First-principles data

Q: What does DFT (r2SCAN) give for Hf₄InC₂Sb (P-6m2) (at 2.5 GPa)?
A: The lattice parameter a is 3.335 Å, the length of lattice vector c is 14.21 Å, the mass density is 11.82 g/cc, the ⟨dNN⟩ is 2.462 Å, the shortest Sb–neighbor distance in the first coordination shell is 2.970 Å and the longest center-to-vertex distance in the Sb coordination polyhedron is 3.335 Å.

Q: What does hybrid DFT (HSE06) give for Mn₂SeTe (Pmmn) (+2% biaxial strain in the (001) plane) (remark: not the ground state)?
A: The largest local magnetic moment (spin contribution) is 4.576 Bohr magnetons.